Task: estimate the r2SCAN+rVV10 result for the reaction O-H* + SiH2I2 → O-SiH2I* + HI on SiOCH, modeled as methylated amorphous SiO2 with 2.8 Si-CH3 and 1.4 OH per nm² (1.45 nm² supercell) (remark: one patch of a glass that a learned potential made; the slab may have a lower form).
Answer: Bader charge of the reacting O atom at the transition state -1.54 e, Bader charge of the reacting H atom at the transition state 0.62 e, Bader charge of the reacting Si atom at the transition state 2.55 e and Bader charge of the reacting I atom at the transition state -0.54 e